polar orthorhombic HfO$_2$ [Pca2$_1$], Mg-on-Hf substitution complexed with a Si-on-Hf substitution, in its lowest form at each charge by HSE06 (remark: not checked against measurements) => ΔE^f (q = -2, E$_F$ = E$_v$, hydrostatic, ΔV/V$_0$ = -1.5%) -46 meV, ΔE^f (q = -2, E$_F$ = E$_v$, hydrostatic, ΔV/V$_0$ = +1.5%) 22 meV, formation enthalpy change of the defect in charge state -2 with -2% equibiaxial strain in the (001) plane, Fermi energy at the valence-band edge -411 meV, ΔE$_f$ (q = -2, E$_F$ = E$_{VBM}$) at -1% strain under uniaxial stress along [100] -48 meV, ΔE$_f$ (q = -2, E$_F$ = E$_{VBM}$) at +1% strain under uniaxial stress along [100] 24 meV